DFT-HSE06 predicts that a Ga atom (bonded to 4 O at 1.81 to 1.90 Å; 4.0 Å into the amorphous InGaZnO4 from the interface) in a stack of amorphous Al2O3 on amorphous InGaZnO4 (remark: one small model of the interface) has a ground-state IAO charge of Ga of 1.06 e.
DFT-HSE06 predicts that a Ga atom (bonded to 3 N at 1.98 to 2.01 Å; 0.0 Å from the defect's centre; 0.6 Å into the GaN from the interface at the Ga face (0001) of GaN) at a Ga dangling bond (backed by three N) (charge 0; spin moment 1 μB; 0.6 Å into the GaN from the interface at the Ga face (0001) of GaN) in a stack of slab of GaN with SiO₂-covered polar faces (remark: one small model of the interface) has a ground-state IAO charge of Ga of 0.60 e.
DFT-HSE06 gives a Ga atom (bonded to 5 O at 1.88 to 2.08 Å; 0.4 Å into the β-Ga2O3 from the interface) in a stack of β-phase Ga₂O₃(2̄01) with an amorphous Al₂O₃ overlayer (remark: one small model of the interface; the glass has partly ordered) a ground-state IAO charge of Ga of 1.13 e.